r²SCAN+rVV10 gives ZnGa3ON3 (P3m1) a calculated density of 6.06 g/cm³, an energy above the convex hull of competing phases of 5 meV atom⁻¹ and a cohesive energy of the solid of 4.45 eV atom⁻¹.

r²SCANh predicts that eta-carbide-type Mo3Co3N has a calculated density of 9.46 g/cm³ and an energy above the convex hull of competing phases of 59 meV atom⁻¹.

r2SCAN gives orthorhombic zinc germanium nitride a calculated density of 6.07 g/cm³, an energy above the convex hull of competing phases of -229 meV atom⁻¹ and a cohesive energy of the solid of 4.07 eV atom⁻¹.

BEEF-vdW predicts that tetragonal Ga1 Pt6 Ti1 (P4/mmm) has a calculated density of 17.12 g/cm³, an energy above the convex hull of competing phases of -5 meV atom⁻¹ and a DOS at EF of 0.58 per eV per atom.

r2SCAN gives cubic perovskite SrCrO3 (Pm-3m) a calculated density of 5.63 g/cm³, an energy above the convex hull of competing phases of 23 meV atom⁻¹, a cohesive energy of the solid of 5.44 eV atom⁻¹ and a DOS at EF of 0.45 per eV per atom.

r2SCAN gives Lu2Ni2In (Cmmm) a calculated density of 10.11 g/cm³, an energy above the convex hull of competing phases of -29 meV atom⁻¹, a cohesive energy of the solid of 4.60 eV atom⁻¹ and a DOS at EF of 0.49 per eV per atom.

r²SCAN+rVV10 gives TlGd2CuSe4 (Cmcm) a calculated density of 7.22 g/cm³, an energy above the convex hull of competing phases of -10 meV atom⁻¹ and a cohesive energy of the solid of 4.73 eV atom⁻¹.

r2SCAN predicts that Ta2Ru (I4/mmm) has a calculated density of 15.55 g/cm³, an energy above the convex hull of competing phases of 15 meV atom⁻¹, a cohesive energy of the solid of 7.74 eV atom⁻¹ and a DOS at EF of 0.65 per eV per atom.

r2SCAN predicts that ScCu4P2 (P42/mnm) has a calculated density of 6.47 g/cm³, an energy above the convex hull of competing phases of 8 meV atom⁻¹, a cohesive energy of the solid of 4.31 eV atom⁻¹ and a DOS at EF of 0.24 per eV per atom.

r²SCAN+rVV10 predicts that CeRh3B (Pm-3m) has a calculated density of 10.35 g/cm³, an energy above the convex hull of competing phases of 3 meV atom⁻¹, a cohesive energy of the solid of 6.41 eV atom⁻¹ and a DOS at EF of 0.75 per eV per atom.

r²SCAN+rVV10 gives Ga (Cmce) a calculated density of 6.12 g/cm³, a cohesive energy of the solid of 3.03 eV atom⁻¹ and a DOS at EF of 0.154 per eV per atom. Experiment gives it a density of 5.91 g/cm³ (face-centred orthorhombic, 293 K) and a cohesive energy of 2.81 eV per atom (orthorhombic).

r²SCAN+rVV10 gives orthorhombic O3 Rb2 V1 (Cmcm) a calculated density of 4.47 g/cm³, an energy above the convex hull of competing phases of 17 meV atom⁻¹ and a cohesive energy of the solid of 4.88 eV atom⁻¹.

r²SCAN+rVV10 gives tetragonal ordered Mg0.4Hg0.2Zn0.4Se (I-4m2) a calculated density of 5.13 g/cm³, an energy above the convex hull of competing phases of 29 meV atom⁻¹ and a cohesive energy of the solid of 3.07 eV atom⁻¹.

r2SCAN gives orthorhombic cesium tetrabromocadmate (Pnma) a calculated density of 3.96 g/cm³, an energy above the convex hull of competing phases of 6 meV atom⁻¹ and a cohesive energy of the solid of 2.75 eV atom⁻¹.

r²SCAN+rVV10 gives monoclinic GeP (C2/m) a calculated density of 4.02 g/cm³, an energy above the convex hull of competing phases of -13 meV atom⁻¹ and a cohesive energy of the solid of 3.82 eV atom⁻¹. In experiments on GeP (tetragonal high-pressure phase (distorted NaCl), quenched, I4mm), the density is 4.9 g/cm³ (X-ray density).

r2SCAN gives Bi16Sc15NbO48 (P1) a calculated density of 7.33 g/cm³, an energy above the convex hull of competing phases of 63 meV atom⁻¹ and a cohesive energy of the solid of 5.49 eV atom⁻¹.

r2SCAN predicts that monoclinic Ge1 Pt1 Sc2 (P21/m) has a calculated density of 7.78 g/cm³, an energy above the convex hull of competing phases of -25 meV atom⁻¹, a cohesive energy of the solid of 5.54 eV atom⁻¹ and a DOS at EF of 0.12 per eV per atom.

r2SCAN gives orthorhombic Ga6 Mg1 Ni6 (Immm) a calculated density of 7.78 g/cm³, an energy above the convex hull of competing phases of 37 meV atom⁻¹, a cohesive energy of the solid of 3.95 eV atom⁻¹ and a DOS at EF of 0.47 per eV per atom.

r2SCAN gives cubic Ti1 W31 (Fm-3m) a calculated density of 18.78 g/cm³, an energy above the convex hull of competing phases of -3 meV atom⁻¹, a cohesive energy of the solid of 7.89 eV atom⁻¹ and a DOS at EF of 0.33 per eV per atom.

r²SCAN+U predicts that monoclinic Cr1 Mo1 O6 Sr2 (C2/m) has a calculated density of 5.77 g/cm³ and an energy above the convex hull of competing phases of -8 meV atom⁻¹.

r2SCAN predicts that monoclinic Gd1 O9 Ta3 (P21/m) has a calculated density of 8.58 g/cm³, an energy above the convex hull of competing phases of -1 meV atom⁻¹ and a cohesive energy of the solid of 7.41 eV atom⁻¹.

r²SCAN+rVV10 gives rhombohedral Cu2 Ni3 Se8 (R-3m) a calculated density of 6.49 g/cm³, an energy above the convex hull of competing phases of 104 meV atom⁻¹, a cohesive energy of the solid of 3.63 eV atom⁻¹ and a DOS at EF of 0.62 per eV per atom.

r2SCAN predicts that rhombohedral Al1 N12 Ta11 (R32) has a calculated density of 14.17 g/cm³, an energy above the convex hull of competing phases of 168 meV atom⁻¹, a cohesive energy of the solid of 7.40 eV atom⁻¹ and a DOS at EF of 0.27 per eV per atom.

r2SCAN gives tetragonal N4 Ni1 Ti6 (I4/mmm) a calculated density of 5.55 g/cm³, an energy above the convex hull of competing phases of 62 meV atom⁻¹, a cohesive energy of the solid of 6.23 eV atom⁻¹ and a DOS at EF of 0.43 per eV per atom.